Calculated properties

formula	space group	system	functional	remark	result
amorphous oxide of In and Ga in the atomic ratio 3:1	-	O atom (bonded to 3 In and 1 Ga at 2.00 to 2.22 Å), defect-free, quenched sample 4	HSE06 on r²SCAN geometries	such values missed their lab check; a learned potential made the glass	¹⁷O quadrupole coupling C_Q (eQV_zz/h) 3.11 MHz
cubic indium arsenide	F-43m, cubic	substitutional Ge on the In site, charge +1, no free-carrier scattering, 1e20 defects/cm³	r²SCAN + T-matrix and Boltzmann transport	this method missed its lab check on dopants that give free carriers; the defect's scattering is probably a little low; the host's gap nearly or wholly closes in this functional	lattice thermal conductivity κL at 300 K including only the force-constant perturbation of the defect 20.0 W m-1 K-1
bond-cleaving attack of water, assisted by H3PO4, on the Si–N bond of the SiON cluster model Si(OSiH3)2(OH)-NHSiH3 in the aqueous phase	-	3 further explicit waters, etchant at 1 mol/L, associative path	ωB97M-V/SMD//B3LYP-D4	this method missed its lab check; the change with temperature is unreliable; ωB97M-V's Si-N barriers are far below those from measured etch rates	Gibbs energy of activation at 80 °C taken as the largest increase from the reactants or any preceding minimum 70.1 kJ mol⁻¹; log10 of the Eyring rate constant per bond (s⁻¹) at 80 °C and 1 M etchant 2.5; Gibbs energy of activation at 160 °C taken as the largest increase from the reactants or any preceding minimum 87.6 kJ mol⁻¹; log10 of the Eyring rate constant per bond (s⁻¹) at 160 °C and 1 M etchant 2.4
N on O's site in amorphous In-Ga-Zn oxide (In:Ga:Zn = 1:1:4)	-	at an O site originally bonded to Ga at 1.85 Å, Ga at 1.85 Å, Zn at 1.92 Å, Fermi level at the conduction band minimum, against ½N2 and ½O2	HISS	a learned potential made the glass; not checked against measurements, and a related check on crystals missed; one site in one model	E_f (q = +1) 6.07 eV; E_f (q = -1) 3.57 eV
gas-phase reaction AlMe2Br → AlMeBr + Me	-	-	a collision-limit estimate on ωB97M-V//PBE0-D3(BJ)	not checked against measurements	maximum possible log10 k∞ at 200 °C, k∞ in s⁻¹ -21.0; maximum possible log10 k∞ at 300 °C, k∞ in s⁻¹ -14.2; maximum possible log10 k∞ at 400 °C, k∞ in s⁻¹ -9.4
tantalum carbide (111) surface	Fm-3m, cubic	15.5 Å slab, with a stepped cut in a cell of 6.31 × 6.31 Å at 60°, on one of the slab's two faces, for the Ta atom 2.30 Å below the outermost atom	r2SCAN	-	QTAIM atomic charge 1.70 e; minimum Ta-C distance 2.179 Å
reaction AlH(NCO)(g) + e⁻ → Al(NCO)(g) + H⁻(g)	-	-	PBE0-D3(BJ)//ωB97X-D3(BJ)	not checked against measurements	Eth (thermochemical, 0 K) 1.03 eV
monoclinic hafnium oxide	P2_1/c, monoclinic	substitutional Ru on the Hf site, charge -3, spin 1/2, about C1 symmetry, nucleus: Ru with 4 O at 2.02 to 2.13 Å and 1 Hf at 2.67 Å, part of the defect and with the most spin	DD-PBE0 on HSE06 geometries	transition-metal guests' couplings missed their lab check; this charge is never the stable one; the orbital term is left out, and may be large	one third of the trace of the ¹⁰¹Ru hyperfine tensor -158 MHz; b(¹⁰¹Ru) [A∥ = a + 2b] -24.5 MHz
short-circuited Al(111)/wurtzite Zn0.67Mg0.33O(0001)/Al(111) capacitor	-	8 cation planes thick, ordered alloy with zigzag chains of the rarer cation, fcc Al strained to fit the film, single domain, at the interface that the polarization points away from	r²SCAN+rVV10	not checked against measurements; an electrode reconstructed; an interface reacted	distance along the interface normal from the film's last cations to the 1st electrode layer 2.73 Å; buckling of the first electrode layer 1.62 Å; Bader charge per unit area of the electrode half nearer the interface 20.45 e/nm²; average Bader charge per O atom in the film's outermost O layer -1.77 e; maximum vertical offset Δz of the film's O from its outermost cations (positive toward the electrode) 2.87 Å
amorphous InGaZnO4	-	O atom (neighbours Ga at 1.79 Å (which has 3 O), Zn at 1.93 Å (5 O), Zn at 2.06 Å (6 O); 2.81 Å from the defect) at an O vacancy (charge +1; the missing O was bonded to 1 In, 1 Ga and 2 Zn; nearest metals Ga at 1.9 Å, Zn at 2.2 Å, Zn at 2.3 Å, In at 2.4 Å and Zn at 3.3 Å)	LAK on r²SCAN geometries	not checked against measurements; a learned potential made the glass; it may ionize in a larger cell; this form is never the stable one in HSE06	¹⁷O isotropic hyperfine coupling constant -42.2 MHz; principal ¹⁷O hyperfine coupling constant of smallest magnitude -33.0 MHz; ¹⁷O hyperfine coupling Ayy (intermediate-magnitude principal value) -33.3 MHz; ¹⁷O hyperfine tensor eigenvalue of greatest magnitude -60.3 MHz
H-terminated Ge(100)-(2×1) (one H per dimer atom)	-	band of the wag of CH2 bonded to C and N (mixed with the umbrella of CH3 bonded to C; 3 modes per cell) at the reacting site after the step Ge-H* + Hf(NEtMe)4 → Ge-Hf(NEtMe)3* + HNEtMe, 1.3 nm² cell	r²SCAN+rVV10	the product may have lower forms	intensity-weighted mean harmonic frequency 1373 cm⁻¹
interstitially incorporated O2 molecule in amorphous-phase Ga2O3	-	charge -2, as a peroxide ion, with O bonded to Ga at 1.92 Å, Ga at 2.07 Å, and O bonded to Ga at 2.02 Å, Ga at 2.04 Å	r2SCAN	a learned potential made the glass	internuclear separation of the bonded O–O pair 1.461 Å; highest harmonic vibrational frequency of the defect atoms (host fixed) 922 cm⁻¹; Bader charge averaged over those O atoms -0.71 e
OH-terminated amorphous SiO2 (4.1 OH nm⁻²)	-	band of the skeletal bend at CH bonded to two C and Hf (the lower in wavenumber of 2 such; 2 modes per cell) at the reacting site before the step O-H* + O-Hf(C5H5)(NMe2)2* → (O)2Hf(C5H5)(NMe2)* + HNMe2 (earlier: HfCp(NMe2)3 binds at O-H and loses NMe2 as HNMe2), 1.5 nm² cell	r²SCAN+rVV10	such values missed their lab check in r2SCAN+rVV10; one small patch, and a learned potential made the glass	intensity-weighted mean harmonic frequency 631 cm⁻¹; ν̃_harm with H replaced by ²H 554 cm⁻¹
gas-phase dissociative ionization e⁻ + MeCN → CH2CN + H⁺ + 2 e⁻	-	parent molecule: acetonitrile	ωB97M-V//ωB97X-D3(BJ)	-	Eth (thermochemical, 0 K) 17.53 eV
gas-phase ion-pair dissociation e⁻ + MnF4 → MnF3⁺ + F⁻ + e⁻	-	-	r²SCAN-D4//ωB97X-D3(BJ)	not checked against measurements	Eth (thermochemical, 0 K) 10.95 eV
an isolated pair of neutral B and C atoms	-	lowest electronic state found, relative to the separate atoms	scalar-relativistic ωB97M-V	not checked against measurements	pair potential V(r) at r = 0.6 Å 59.06 eV; pair potential V(r) at r = 0.7 Å 36.02 eV; pair potential V(r) at r = 0.8 Å 20.13 eV; pair potential V(r) at r = 0.9 Å 9.640 eV; pair potential V(r) at r = 1 Å 3.452 eV; pair potential V(r) at r = 1.1 Å -0.474 eV
Ru(CH2CHCCH2) on Ru(10-15)	-	-	RPBE//rev-vdW-DF2	the same calculation in rev-vdW-DF2 missed its lab check	energy of formation from Ru(s), CH4(g) and H2(g) 4.38 eV
2H-aluminum nitride	-	N self-interstitial, charge +1, spin 1, about Cs symmetry, nucleus: Al with 4 N at 1.84 to 1.89 Å, 1.89 Å from the atom with the most spin, mean of 2 alike	r²SCAN on HSE06 geometries	the isotropic part lacks core polarization	²⁷Al Fermi contact coupling A_iso 22.6 MHz; ²⁷Al dipolar hyperfine coupling b (A∥ = a_iso + 2b) 4.28 MHz
NH2/NH-terminated amorphous Si3N4 (4.3 NH2/nm², 4.3 NH/nm²)	-	reaction C6H4N3* + H2O → benzotriazole + OH* at a full inhibitor layer of benzotriazole (bound by benzotriazole + NH2* → C6H4N3* + NH3; 3.4 per nm²), 1.16 nm² cell	r²SCAN+rVV10	this method missed its lab check on layers' densities and losses; its edge-sharing tetrahedra may be unusually reactive; one patch of a glass that a learned potential made; the slab has a lower form	ΔE_rxn (separated reactants → adsorbed products) -0.77 eV; E(separated products) − E(separated reactants) -0.33 eV; E_des of the gaseous product 0.44 eV
gaseous BiH2⁻	-	singlet, anion of: bismuth dihydride	ωB97X-D3(BJ)	-	vibrational wavenumber in the harmonic approximation (mode 1 out of 3, lowest first) 773 cm⁻¹; vibrational wavenumber in the harmonic approximation (mode 2 out of 3, lowest first) 1735 cm⁻¹; vibrational wavenumber in the harmonic approximation (mode 3 out of 3, lowest first) 1737 cm⁻¹
clean α-Al2O3(0001) slab	-	O atom (bonded to C) of intact adsorbed CO, coverage 0.73 per nm²	r²SCAN+rVV10	-	length of the O–C bond 1.12 Å; height z (z = 0 at the top heavy atom of the adsorbate-free surface) 3.5 Å
amorphous indium gallium zinc oxide with an atomic ratio of In:Ga:Zn = 1:3:2	-	O atom (neighbours Ga at 1.83 Å (which has 4 O), Ga at 1.87 Å (4 O), Zn at 1.97 Å (4 O); 2.55 Å from the defect) at an O vacancy holding one H (charge +1; as H on metal; the missing O was bonded to 3 Ga and 1 Zn; nearest metals Ga at 1.8 Å, Ga at 2.2 Å, Ga at 2.3 Å, Zn at 2.3 Å and Ga at 2.9 Å)	HSE06 on r²SCAN geometries	such values missed their lab check; a learned potential made the glass	¹⁷O quadrupole coupling C_Q (eQV_zz/h) 5.35 MHz; EFG asymmetry parameter η 0.28
fourth transition state in the aqueous cleavage of the Si-N bond of Si(NH2)3-N(SiH3)2 (a cluster model of silicon nitride) by HF with H3O⁺	-	3 further explicit waters, etchant at 1 mol/L, its parts already together, associative path; at this point: Si-F forms	B3LYP-D4/C-PCM	-	Si–N(leaving group) distance 1.729 Å; magnitude of the imaginary wavenumber 111 cm⁻¹; silicon–fluorine separation along the forming bond 2.739 Å; forming bond–leaving group bond angle 169 °
RhCl(CO)2 adsorbed on Si-terminated MnP-type RhSi(011) (axes b < a < c)	-	-	rev-vdW-DF2	this method missed its lab check	adsorption energy ΔE_ads (exothermic negative) -3.52 eV; E_form (ref. Rh(s), CH4(g), H2O(g), HCl(g), H2(g)) 1.51 eV
Mo(110) surface reaction step MoCl4(s) + AlH2(s) → AlH2Cl(s) + MoCl3(s), with (s) denoting an adsorbed surface species	-	-	RPBE//rev-vdW-DF2	only an estimate, as no saddle converged	activation energy relative to the separately adsorbed reactants 1.03 eV
amorphous oxide of In and Ga in the atomic ratio 1:1	-	O atom (bonded to 3 Ga at 1.81 to 2.05 Å), defect-free, quenched sample 1	LAK on r²SCAN geometries	such values missed their lab check; a learned potential made the glass	¹⁷O quadrupole coupling C_Q (eQV_zz/h) 4.62 MHz
gaseous CaF2⁻	-	doublet, anion of: calcium difluoride	ωB97X-D3(BJ)	-	Hirshfeld partial charge on calcium 0.04 e; Hirshfeld partial charge on each fluorine atom -0.52 e; net Hirshfeld spin population at the Ca site 0.98; Hirshfeld spin population ρ_spin of each F 0.01
reaction TaCl4(g) + e⁻ → TaCl3(g) + Cl⁻(g)	-	-	PBE0-D3(BJ)//ωB97X-D3(BJ)	not checked against measurements; a ground state's spin is unsure	Eth (thermochemical, 0 K) 0.89 eV
the reaction RhCl(CO)2* → Rh(CO)2* + Cl* on Rh(111) precovered with 7.9 CO per nm²	-	1.01 nm² cell	harmonic transition-state theory on r²SCAN+rVV10//rev-vdW-DF2	the same calculation in rev-vdW-DF2 missed its lab check on clean surfaces' barriers; the barrier may be too high, as the path starts above the reactants' lowest state; the layer rearranges into a higher form than its reference, and a lower one may exist; any barrier to entering the layer is left out; the slab's lower magnetic state isn't used; may be too fast, as any rise to the separated fragments isn't counted	log10 γ (reaction probability per gas-phase collision with the surface, no blocking by the layer, 300 °C) 0.0
isolated slab with 2 metal-atom layers built from bulk antipolar Pbca Hf0.5Zr0.5O2 in the (211) orientation	-	indexed on a 10.0 × 5.2 × 5.1 Å cell, Hf and Zr in alternate planes, bare	PBEsol on r²SCAN+rVV10 geometries	not checked against measurements	parent bulk phase energy with the monoclinic (P21/c) bulk set to zero 40.9 meV per cation
Zr impurity replacing Hf at the 180° DW on (010) in the polar o-phase (Pca2_1) of Hf0.5Zr0.5O2	-	with the tetragonal pattern kept and the polar layers in register, cations ordered in planes that alternate along c, at -2% biaxial strain across the polar axis, charge 0, defect at (0, 0, 0) of the non-polar parent's cell, one defect per 53 Å² of wall	HSE06 on r²SCAN+rVV10 geometries	not checked against measurements	binding energy of the defect to the domain wall, positive for attraction 0.056 eV; absolute value of the defect energy difference between the two domains 0.001 eV
Si(111), with one H on each top Si atom	-	etch step (*Si)3Si• + PF5(g) → (*Si)3SiF + PF4(g) (the dangling bond taking F from PF5), 1.15 nm² cell	transition-state theory on HSE06-D3(BJ)//r²SCAN+rVV10	this method missed its lab check on barriers; semilocal DFT tends to lower or remove radicals' barriers	log10 of the reaction rate per free site in s⁻¹ from the gas phase at 1 Torr and 25 °C -10.8; log10 of the reaction rate per free site in s⁻¹ from the gas phase at 1 Torr and 250 °C -5.0; log10 of the reaction rate per free site in s⁻¹ from the gas phase at 1 Torr and 600 °C -1.7; base-10 logarithm of the first-order rate constant in s⁻¹ for reaction of the adsorbed reactant at 25 °C -3.9; base-10 logarithm of the first-order rate constant in s⁻¹ for reaction of the adsorbed reactant at 250 °C 3.3; base-10 logarithm of the first-order rate constant in s⁻¹ for reaction of the adsorbed reactant at 600 °C 7.2